Simulation summary

V_O at a (100) 180° domain wall in tetragonal PbTiO3, with a and b clamped to SrTiO3, charge +2, defect at (0.5, 0, 0.5) of the non-polar parent's cell, one defect per 65 Å² of wall by PBEsol on r2SCAN+rVV10 geometries (remark: not checked against measurements; uncorrected for its images' field, which can attract the wall) → defect binding energy at the domain wall, where positive values favor binding 0.222 eV, absolute value of the defect energy difference between the two domains 0.000 eV
anatase cell of 8 TiO2 units with 1 of its titanium atoms replaced by cerium, stress-free by PBEsol (remark: the same calculation in r2SCAN+rVV10 missed its lab check; these methods wrongly put other TiO2 phases below rutile) → relative energy (rutile = 0) -58.7 meV per formula unit
ruthenium aluminide (space group No. 221), Ar at a vacancy trap on the Al sublattice, Ar next to 7 Al and 7 Ru, one Ru atom moved from its own site to a site of Al by r2SCAN (remark: rough, from a coarse k-mesh) → trace of the relaxation volume tensor 12.9 Å^3
H2* → 2 H* on Mo(321) by harmonic transition-state theory on optB88-vdW//rev-vdW-DF2 (remark: the same calculation in rev-vdW-DF2 missed its lab check on barriers; it probably has a faster way to split) → log10 of the forward rate constant in s⁻¹ at 200 °C 13.0, log10 of the forward rate constant in s⁻¹ at 300 °C 13.1, log10 of the forward rate constant in s⁻¹ at 400 °C 13.1, log10 of the reverse rate constant in s⁻¹ at 300 °C, per site at unit coverages 3.6, log₁₀ of the surface reaction probability per collision from the gas phase at 300 °C 0.0
amorphous In-Ga-Zn oxide (In:Ga:Zn = 1:3:2), O atom (bonded to 1 In, 2 Ga and 1 Zn; 3.24 Å from the defect) at an O vacancy (charge 0; the missing O was bonded to 2 In and 1 Ga; nearest metals In at 1.6 Å, Ga at 1.9 Å, In at 2.0 Å, Ga at 3.2 Å and Ga at 3.2 Å) by r2SCAN (remark: not checked against measurements; a learned potential made the glass; with the core hole its sign may differ) → O 1s binding energy shift without final-state effects, relative to the O average in the defect-free film 1.06 eV, O 1s binding energy shift without final-state effects, relative to the same atom in the absence of the defect 0.08 eV
bare monoclinic ZrO2(-111), etch step COF2(g) → COF (on 1 O and 1 Zr) + F (on 1 Zr) (COF2 breaking its C-F bond), 1.33 nm² cell by r2SCAN+rVV10 (remark: not checked against measurements) → ΔE_ads prior to reaction (< 0 when bound) -0.76 eV, energy of the product state with respect to the non-interacting reactants -3.07 eV
non-crystalline In–Ga–Zn oxide with [In]:[Ga]:[Zn] = 4:2:3, O atom (neighbours Ga at 1.87 Å (which has 4 O), In at 2.13 Å (4 O), In at 2.28 Å (6 O), In at 2.40 Å (6 O); H at 2.15 Å; 2.15 Å from the defect) at an O vacancy holding one H (charge -1; as H on metal; the missing O was bonded to 2 In and 2 Ga; nearest metals In at 1.5 Å, Zn at 1.7 Å, In at 2.3 Å, Ga at 2.8 Å and Ga at 3.7 Å) by HSE06 ΔSCF on r2SCAN geometries (remark: not checked against measurements; a learned potential made the glass; metals trap two of the electrons, and in HSE06 such forms are almost never as stable as charge +1; without the cell's charged background, about 0.2 eV higher per unit of positive charge) → O 1s XPS binding energy shift vs. the mean over O atoms in the defect-free film -0.19 eV
the reaction CH3CH* → CH3C* + H* on Si-terminated IrSi(011) (axes b < a < c) by harmonic transition-state theory on rev-vdW-DF2 (remark: this method missed its lab check on barriers) → log10 of the forward rate constant in s⁻¹ at 200 °C 2.3, log10 of the forward rate constant in s⁻¹ at 300 °C 4.2, log10 of the forward rate constant in s⁻¹ at 400 °C 5.6, log10 of the reverse rate constant in s⁻¹ at 300 °C, per site at unit coverages 7.2
underdense amorphous InGaZnO4 of density 5.53 g/cm³, O atom (bonded to 1 Ga and 2 Zn; 3.51 Å from the defect) at interstitial H (charge +1; as a hydroxyl; nearest metals Ga at 2.3 Å, Zn at 2.6 Å, Zn at 2.9 Å, Zn at 3.6 Å and Zn at 3.6 Å) by HSE06 on r2SCAN geometries (remark: such values missed their lab check; a learned potential made the glass; includes a lasting rearrangement of the glass) → nuclear quadrupole coupling constant C_Q of ¹⁷O 4.06 MHz
complex formation equilibrium [Al(H2O)6]³⁺ + C4H4O6²⁻ ⇄ [Al(C4H4O6)(H2O)4]⁺ + 2 H2O in aqueous medium, ligand, in any protonation state: L-tartrate by r2SCAN-D4/SMD//B3LYP-D4 with no outer waters (remark: the same calculation in ωB97M-V/SMD missed its lab check; the method's mean absolute error on like measurements is 8.8 log units) → base-10 logarithm of the binding constant K at 25 °C 19.5
C6H6 adlayer on the Si-terminated Mo5Si3 (110) facet, 1.01 nm² cell by rev-vdW-DF2 (remark: not checked against measurements) → mean energy of adsorption per adsorbed species at 1.0 nm⁻² (more negative = stronger binding, zero = unbound) -0.50 eV, mean energy of adsorption per adsorbed species at 2.0 nm⁻² (more negative = stronger binding, zero = unbound) -0.52 eV, mean energy of adsorption per adsorbed species at 3.0 nm⁻² (more negative = stronger binding, zero = unbound) -0.53 eV, mean energy of adsorption per adsorbed species at 4.0 nm⁻² (more negative = stronger binding, zero = unbound) -0.52 eV
a-In-Zn-O (cation ratio In:Zn = 1:1), In atom (bonded to 5 O and 1 H; to 5 O without the defect; 1.88 Å from the defect) at interstitial H (charge -1; as H on metal; nearest metals Zn at 1.7 Å, In at 1.9 Å, Zn at 2.5 Å, Zn at 3.2 Å and In at 3.3 Å) by r2SCAN (remark: not checked against measurements; a learned potential made the glass; usually not the lowest form at this charge; without the cell's charged background, about 0.2 eV higher per unit of positive charge; with the core hole its sign may differ) → In 1s binding energy shift without final-state effects, relative to the In average in the defect-free film -0.27 eV, In 1s binding energy shift without final-state effects, relative to the same atom in the absence of the defect -0.13 eV
the aqueous cleavage of the Si-O bond of Si(OH)3-OAl(OH)3⁻ (a cluster model of a silicate of Al) by acid hydrolysis with H3O⁺, 3 further explicit waters, etchant at 1 mol/L, associative path by ωB97M-V/C-PCM//B3LYP-D4 (remark: this method missed its lab check; the metal has fewer neighbors than in many solids, so may react far more easily than its film; the metal may hold too few waters; forms with a further bridge, which can be much lower, were left out) → Gibbs energy of activation at 25 °C taken as the largest increase from the reactants or any preceding minimum 88.5 kJ/mol, log10 of the Eyring rate constant per bond (s⁻¹) at 25 °C and 1 M etchant -2.7
a-In-Zn-O (cation ratio In:Zn = 1:5), O atom (bonded to 2 In and 2 Zn; 2.62 Å from the defect) at interstitial H (charge -1; as a hydroxyl; nearest metals Zn at 2.4 Å, Zn at 2.5 Å, Zn at 2.5 Å, Zn at 2.5 Å and Zn at 2.6 Å) by HSE06 on r2SCAN geometries (remark: such values missed their lab check; a learned potential made the glass; it may ionize in a larger cell; metals trap two of the electrons, and in HSE06 such forms are almost never as stable as charge +1) → nuclear quadrupole coupling constant C_Q of ¹⁷O 3.60 MHz
bcc Mo(110) / C11b WSi2(110) junction, listed from the bottom up, matched at 10:4 surface cells, strained by up to 0.7%, each crystal's close-packed rows turned from the last one's by 5° by PBEsol + Landauer transport (remark: the same calculation in r2SCAN missed its lab check on sharp joins of pure metals; an idealized interface; sensitive to the cell, as the crystal has few channels; a lower structure may exist) → areal resistance 8.29 fΩ m², mean reflection coefficient for electrons arriving from the bottom Mo layer 93.3 %, averaged electron reflection probability from the overlying WSi2 side 41.0 %, Landauer conductance per unit area 0.08096 ×10¹⁵ S/m²
extra O atom at an interstitial site near the amorphous HfO2/amorphous InGaZn4O7 interface, 1.2 Å into the amorphous HfO2 from interface 1, bonded to 2 O at charge +2, bonded to 2 Hf + 1 Zn at charge -2 by r2SCAN (remark: one site in one model; a metastable level in HSE06; the glass itself may hold the carrier; its depth differs with its charge; the same calculation in HSE06 missed its lab check) → (+2/+1) charge transition level above the VBM of amorphous InGaZn4O7 0.52 eV